Computed values

Calculations on CuAgB2S4 (space group I-4) with LDA yield a calculated smallest direct gap of 1.924 eV.
Calculations on Li2HfO3 (space group Cmmm) with WC yield a calculated smallest direct gap of 4.433 eV.
Calculations on MgCd3S3Te (space group No. 31) (on the lattice of MgHg3S3Te) with DD-PBE0 yield a calculated smallest direct gap of 2.530 eV.
With HISS, we obtain for the barium strontium hafnium oxide BaSrHf2O6 (space group No. 44) a calculated smallest direct gap of 6.393 eV.
Calculations on Zn6Se5Te (space group No. 156) with HSE12 yield a calculated smallest direct gap of 1.788 eV.
Calculations on the lead cadmium telluride PbCd2Te3 (space group No. 44) with DD-RSH-CAM yield a calculated smallest direct gap of 2.300 eV.
With M06-SX, we obtain for ordered Ga0.2Al0.8N (space group No. 44) a calculated smallest direct gap of 4.712 eV.
Calculations on Ag2TeF6 (space group P-31m) with DD-RSH-CAM yield a calculated smallest direct gap of 5.790 eV.
Calculations on the barium magnesium sulfide BaMgS2 (space group No. 63) with PBEsol yield a calculated smallest direct gap of 2.246 eV.
With DD-PBE0, we obtain for the cesium actinium telluride CsAcTe2 (space group No. 194) a calculated smallest direct gap of 3.322 eV.
Calculations on the lithium zinc gallium sulfide LiZn2GaS4 (space group No. 121) (at 5 GPa) with SOGGA yield a calculated smallest direct gap of 2.752 eV.
With mBEEF, we obtain for ordered Ge0.5Si0.5C (space group No. 115) (+1% biaxial strain in the (001) plane) a calculated smallest direct gap of 2.253 eV.